Calculated properties

compound	case	method	remark	¹¹⁵In quadrupolar coupling constant C_Q [MHz]	electric field gradient asymmetry parameter
amorphous InGaZnO$_{4}$ with a low mass density of 4.75 g cm⁻³	In atom (bonded to 5 O; 2.51 Å from the defect) at interstitial H (charge -1; as a hydroxyl; nearest metals Ga at 2.4 Å, In at 2.5 Å, Zn at 2.7 Å, In at 2.9 Å and In at 3.0 Å)	r2SCAN meta-GGA	such values missed their lab check, which had only other elements; a learned potential made the glass; metals trap two of the electrons, and in HSE06 such forms are almost never as stable as charge +1	-173	0.68